Task: estimate the r²SCAN result for Ce4N4Te3 (space group Amm2).
Answer: calculated Kane energy of the transition across the least direct gap 0.34 eV and calculated height of the onset of absorption above the band gap 0.03 eV

Q: What does HSE give for Sn₂Na₂O₃ (space group R32)?
A: The volume is 17.8 Å³ per atom.

Q: What does PBEsol, harmonic give for RuRhSb2 (space group P21/c) (element: Sb)?
A: The root-mean-square displacement of Sb along one axis at 298 K by PBEsol is 0.064 Å.

Task: estimate the r²SCAN result for Ba₂Po₅Te (space group P4/mmm).
Answer: net magnetic moment 0.00 μB per atom